Simulation summary

Q: What does HSE06 hybrid DFT give for lithium aluminum nitride (Pn-3m)?
A: The calculated E_g is 3.52 eV.
Measurements on Li3AlN2 (Ia-3) find a band gap of 4.4 eV (direct).

Task: estimate the r2SCAN meta-GGA result for BaP3 (C2/m).
Answer: calculated E_g 0.82 eV

Task: estimate the an optimally tuned hybrid result for CaBe(CO3)2 (I-42d).
Answer: calculated E_g 9.76 eV

Q: What does HSE06 hybrid DFT give for AlSbI₆ (C2/m)?
A: The calculated E_g is 2.75 eV.

Task: estimate the r2SCAN meta-GGA result for Nb5Bi4 (I4/m).
Answer: calculated E_g 0.00 eV

Task: estimate the HSE06 hybrid DFT result for LiYZr₂O₆ (Pca2₁).
Answer: calculated E_g 6.03 eV

Q: What does r²SCAN+U give for Cs₂NiO₂(O₂) (C2/c)?
A: The calculated E_g is 0.65 eV.

Q: What does HSE06 hybrid DFT give for Li2SiTeO6 (C2)?
A: The calculated E_g is 5.40 eV.